Computed values

When a (100) film of Ni2Si (about 8 Å thick, with Pd for the outermost Ni) is calculated with PBEsol, the mean distance to the nearest neighbour is 2.241 Å, the height between the outermost atoms is 7.398 Å and the distance from a replaced site to the nearest atom of the rest of the film is 2.366 Å.
We ran r²SCAN on the (101) face of Ga4CuY5 (P4/mmm) (10.2 Å slab) and found that its mean distance to the nearest neighbour is 2.941 Å, its distance between the film's outermost nuclei is 9.697 Å and its shortest distance between two atoms is 2.768 Å.
We ran r²SCAN on the (001) face of Ga2Ir4SrGe4 (I-42m) (8.9 Å slab) and found that its mean distance to the nearest neighbour is 2.493 Å, its distance between the film's outermost nuclei is 8.196 Å and its shortest distance between two atoms is 2.357 Å.
We ran PBEsol on a (010) film of AgCo2NiF8 (about 10 Å thick (on the ordered crystal's own axes), with Cl for the outermost F) and found that its mean distance to the nearest neighbour is 2.029 Å, its height between the outermost atoms is 10.35 Å and its distance from a replaced site to the nearest atom of the rest of the film is 2.266 Å.
When the (010) face of GaS (Pnnm) (9.3 Å slab) is calculated with r²SCAN, the mean distance to the nearest neighbour is 2.332 Å, the distance between the film's outermost nuclei is 6.719 Å and the shortest distance between two atoms is 2.318 Å.
When the (101) face of Ag5HfMg4 (P4/mmm) (6.3 Å slab) is calculated with r²SCAN, the mean distance to the nearest neighbour is 2.808 Å, the distance between the film's outermost nuclei is 6.049 Å and the shortest distance between two atoms is 2.772 Å.
We ran HSE06 on the (110) face of Y2MgF8 (C2/m) (11.0 Å slab) and found that its mean distance to the nearest neighbour is 2.032 Å, its distance between the film's outermost nuclei is 10.72 Å and its shortest distance between two atoms is 1.887 Å.
We ran r²SCAN on the (110) face of CrNb3 (Fm-3m) (6.7 Å slab) and found that its mean distance to the nearest neighbour is 2.701 Å, its distance between the film's outermost nuclei is 4.623 Å and its shortest distance between two atoms is 2.611 Å.
When the (101) surface of AgCu5Zn4 (P4/mmm) (5.7 Å film) is calculated with r²SCAN, the mean distance to the nearest neighbour is 2.488 Å, the distance between the film's outermost nuclei is 5.316 Å and the shortest distance between two atoms is 2.408 Å.
We ran HSE06 on the (110) face of CaLi2Br4 (C2/m) (16.2 Å slab) and found that its mean distance to the nearest neighbour is 2.538 Å, its distance between the film's outermost nuclei is 15.73 Å and its shortest distance between two atoms is 2.384 Å.
When the (010) face of Zn8Pt2Mn (Immm) (3.5 Å slab) is calculated with r²SCAN (remark: not the ground state), the mean distance to the nearest neighbour is 2.549 Å, the distance between the film's outermost nuclei is 2.694 Å and the shortest distance between two atoms is 2.530 Å.
We ran r²SCAN on the (11-20) face of InBP2 (R3m) (9.1 Å slab) and found that its mean distance to the nearest neighbour is 2.161 Å, its distance between the film's outermost nuclei is 8.920 Å and its shortest distance between two atoms is 1.894 Å.